Simulation summary

Q: What does MACE-MPA-0 (machine-learned potential) give for AgNb3O8 (C2/c) (remark: without LO-TO splitting)?
A: The highest phonon wavenumber at q = 0 (without LO–TO splitting) is 844 cm-1.

Task: estimate the r2SCAN result for Cd2 S1 Se3 Zn2 (No. 160) (remark: without LO-TO splitting).
Answer: highest phonon wavenumber at q = 0 (without LO–TO splitting) 288 cm-1